First-principles data

[r2SCAN and r2SCAN+rVV10] BiSbSr2Zn (Cmc21, No. 36): static dielectric constant = 17.6
[r2SCAN] CuInMg2S4 (I-42m, No. 121): static dielectric constant = 7.9
[r2SCAN and r2SCAN+rVV10] I7Nb3Te (P3m1, No. 156): static dielectric constant = 9.8
[r2SCAN] potassium nonahydridorhenate (P-62m, No. 189): static dielectric constant = 6.9
[r2SCAN] Be3Te4Zn (P-43m, No. 215): static dielectric constant = 8.8
[r2SCAN] AgMgO4V (I-4, No. 82): static dielectric constant = 6.8
[r2SCAN] Mg4Se3S (Pm-3m): static dielectric constant = 19.6
[r2SCAN] thulium pentaphosphide (P21/m, No. 11): static dielectric constant = 13.7
[r2SCAN] BiInTeO6 (P-31c): static dielectric constant = 25.0
[r2SCAN] BaIn2O10Si3 (P21/m, No. 11): static dielectric constant = 9.5
[r2SCAN] Sn3O4 (Pbam): static dielectric constant = 15.3
[r2SCAN] soddyite (U2SiO8·2H2O): static dielectric constant = 11.2
[r2SCAN and r2SCAN+rVV10] Ba3SSe2 (P-3m1, No. 164): static dielectric constant = 12.2
[r2SCAN and r2SCAN+rVV10] Cs2CuNbSe4 (Fddd, No. 70): static dielectric constant = 6.8
[r2SCAN and r2SCAN+rVV10] As4GeSe8 (F-43m, No. 216): static dielectric constant = 29.5
[r2SCAN] silicon (C2/m, No. 12): static dielectric constant = 12.0 [measured: Si (Fd-3m): static permittivity = 11.8 (pure)]
[r2SCAN and r2SCAN+rVV10] BaCa2Se3 (P-3m1, No. 164): static dielectric constant = 11.5
[r2SCAN+U and HSE06] CoO5RuSr (C2/c, No. 15): static dielectric constant = 37.0
[r2SCAN] AgMg2F5 (Cmcm): static dielectric constant = 5.9
[r2SCAN] CaO5Te2 (P21/c, No. 14): static dielectric constant = 12.6 [measured: CaO5Te2 (phase not stated): static permittivity = 19.3 (ceramic, at 10 GHz)]
[r2SCAN] BaLa4O13Si3 (P63, No. 173): static dielectric constant = 20.3
[r2SCAN] perovskite SrHfS3 (Pnma): static dielectric constant = 20.8
[r2SCAN] AsCs2NaO4 (P21/m, No. 11): static dielectric constant = 8.0
[r2SCAN] AlFeRhTi (F-43m, No. 216): static dielectric constant = 54.0
[r2SCAN+U and PBEsol+U] Ca2CoHfO6 (P21/c, No. 14): static dielectric constant = 24.1
[r2SCAN+U and PBEsol+U] V3O5 (P2/c): static dielectric constant = 20.6
[r2SCAN] BaSrBiSbO6 (P-1): static dielectric constant = 28.0
[r2SCAN+U and HSE06] Ba2FeO6Ru (Fm-3m, No. 225): static dielectric constant = 50.3
[r2SCAN and HSE06] EuH4Mg (Cmc21, No. 36): static dielectric constant = 12.0
[r2SCAN] bismuth metasilicate (Cmc21, No. 36): static dielectric constant = 34.8 [measured: static permittivity = 30 (orthorhombic)]
[r2SCAN] MgSn2O5 (Cmcm): static dielectric constant = 9.3
[r2SCAN] GeIn2MgO6 (R3, No. 146): static dielectric constant = 11.9